Simulation summary

Q: What does DFT-r2SCAN give for LiCo2Rh in P-3m1 (remark: the magnetic order is undecided)?
A: The total magnetic moment per atom is 1.03 Bohr magnetons per atom.

Q: What does r2SCAN+rVV10 give for monoclinic Ga4Al2Te3S3 in #8?
A: The enthalpy of formation is -0.62 eV per atom.

Q: What does r2SCAN+rVV10 give for triclinic Bi2PN in #2?
A: The density is 7.81 g/cm3, the formation energy ΔEcp relative to the most competing phases is 51 meV per atom, the atomization energy per atom is 3.49 eV per atom and the density of states at the Fermi energy is 0.03 per eV per atom.

Q: What does DFT-r2SCAN give for tetragonal Y2Ge3N4 in #113?
A: The mean atomic volume is 15.2 Å^3/atom.

Task: estimate the r2SCAN+rVV10 result for tetragonal Ag3Ga2P3 in #115.
Answer: mean atomic volume 18.5 Å^3/atom

Q: What does DFT-r2SCAN give for Y2Mn2O3S2 in I-4m2?
A: The density is 4.57 g/cm3, the formation energy ΔEcp relative to the most competing phases is 91 meV per atom and the atomization energy per atom is 5.79 eV per atom.

Q: What does DFT-r2SCAN give for tetragonal ScCr2Co in #129?
A: The enthalpy of formation is -0.04 eV per atom.

As measured, C (Fd-3m) has a formation enthalpy of 0.01965 eV/atom (diamond, 298 K).
Q: What does r2SCAN+rVV10 give for diamond (carbon)?
A: The enthalpy of formation is 0.07 eV per atom.

Task: estimate the DFT-r2SCAN result for tetragonal MnPdPt in #139.
Answer: total magnetic moment per atom 0.79 Bohr magnetons per atom

Task: estimate the r2SCAN+U result for hexagonal CuCo2O3 in #186.
Answer: enthalpy of formation -1.05 eV per atom

Task: estimate the DFT-r2SCAN result for Li6Al3TaF20 in Cmm2.
Answer: mean atomic volume 10.4 Å^3/atom

Task: estimate the DFT-r2SCAN result for tetragonal Mn2ZnAl in #123.
Answer: noncollinear stabilization energy relative to the most stable collinear configuration 19.5 meV per magnetic atom, energy gain of noncollinear order at fixed geometry 19.5 meV per magnetic atom, energy gain of noncoplanar order over the lowest coplanar or collinear state 19.5 meV per magnetic atom, energy gain of the lowest magnetic state found (collinear or noncollinear) over the trial's own order 19.5 meV per magnetic atom, angle between the closest noncollinear magnetic moments 64 deg and net moment per magnetic atom from an unconstrained noncollinear calculation 0.00 Bohr magnetons

Task: estimate the r2SCAN+rVV10 result for monoclinic HgZn2O3 in #7.
Answer: density 8.13 g/cm3, formation energy ΔEcp relative to the most competing phases 20 meV per atom and atomization energy per atom 3.35 eV per atom

Task: estimate the r2SCAN+U result for monoclinic K4Fe3AlO8 in #9.
Answer: total magnetic moment per atom 0.00 Bohr magnetons per atom

Task: estimate the r2SCAN+U result for Li2Mn2F7 in P-1.
Answer: density 3.08 g/cm3 and formation energy ΔEcp relative to the most competing phases 47 meV per atom

Task: estimate the r2SCAN+D4 result for trigonal LiAg3Se2 in #164.
Answer: computed band gap Eg 0.00 eV